First-principles data

m-HfO₂ (-111) slab in vacuum (P21/c, 6 cation layers), bare, doped with 2 Lu for Hf and 1 O vacancy per 44 Å² cell, dopants in the second cation layer by r²SCAN+rVV10 (remark: not checked against measurements; includes a move of the O vacancy to the surface) -> shortest Lu–V_O distance 4.69 Å